Computed values

Formula & Symmetry & Theory & V/N [Å³/atom] \\
\hline
monoclinic AlGa$_3$PAsSb$_2$ & Pm & hybrid DFT (HSE06) & 25.1 \\
orthorhombic IrCu$_2$Al$_4$ & Cmmm & DFT-PBEsol & 14.3 \\
trigonal Rb$_2$KAt$_3$ & P$\bar{3}$m1 & DFT (LDA) & 46.7 \\
orthorhombic Nb$_5$Cr & Cmmm & r²SCAN-L & 17.0 \\